Computed values

r²SCAN gives anatase (titanium dioxide) a Ti-projected ⟨ω_ph⟩ of 295 cm⁻¹ and an O-projected ⟨ω_ph⟩ of 435 cm⁻¹.
r²SCAN predicts that NZP-type TlZr2(PO4)3 has a first-neighbor distance r(P–O) of 1.53 Å, a first-neighbor distance r(Zr–O) of 2.07 Å and a first-neighbor distance r(Tl–O) of 2.93 Å.